DFT results

We ran r²SCAN on Pd6Ag2S (palladium silver sulfide) [#225] and found that its Pd 4d orbital occupancy per atom is 9.3, its occupied Pd 4d band centre relative to EF is -2.78 eV, its Ag 4d orbital occupancy per atom is 9.9, its occupied Ag 4d band centre relative to EF is -3.95 eV, its S 3p orbital occupancy per atom is 4.1 and its occupied S 3p band centre relative to EF is -7.10 eV. We ran r²SCAN on Gd4C2Cl3 [Pnma] and found that its Gd 5d orbital occupancy per atom is 1.8, its occupied Gd 5d band centre relative to EF is -3.33 eV, its Gd 4f orbital occupancy per atom is 7.0, its occupied Gd 4f band centre relative to EF is -5.31 eV, its C 2p orbital occupancy per atom is 3.3 and its occupied C 2p band centre relative to EF is -2.07 eV. When C11H24N2O4 [#1] is calculated with r2SCAN+rVV10, the C 2p orbital occupancy per atom is 2.8, the normalized first moment of the occupied C 2p projected density of states about the VBM is -4.20 eV, the H 1s orbital occupancy per atom is 0.7, the normalized first moment of the occupied H 1s projected density of states about the VBM is -4.92 eV, the O 2p orbital occupancy per atom is 4.7 and the normalized first moment of the occupied O 2p projected density of states about the VBM is -2.42 eV. We ran r2SCAN+rVV10 on Cu2InTe2S [Cc] and found that its density of states at the Fermi level with spin-orbit coupling is 0.49 per eV per atom. When Na6SeO6 [#148] is calculated with r²SCAN, the formation energy per atom is -1.4 eV per atom. In experiments on Sr2ScSbO6 (tetragonal), the density is 5.49 g/cm³. When Sr2ScSbO6 [#87] is calculated with r²SCAN, the calculated density is 5.58 g/cm^3. When the Y-Sc-Ag compound Y4ScAg3 [#47] is calculated with r²SCAN, the ħω_p is 2.64 eV, the RMS Fermi velocity is 2.74 ×10⁵ m/s, the ρ·λ is 21.5 ×10⁻¹⁶ Ω m², the ħω_p,min is 2.05 eV, the largest intraband plasma frequency is 3.34 eV and the ρλ along the most favorable axis is 14.2 ×10⁻¹⁶ Ω m². We ran r2SCAN+rVV10 on C15H13NO4 [#2] and found that its electron density-of-states effective mass is 8.4 m_e, its conduction band effective density of states Nc at room temperature is 6.1e+20 cm^-3, its splitting between the lowest and second-lowest conduction bands is 0.00 eV, its hole eff. mass is 8.0 m_e, its mh* (DOS) is 6.0 m_e and its 300 K effective density of valence-band states NV is 3.6e+20 cm^-3.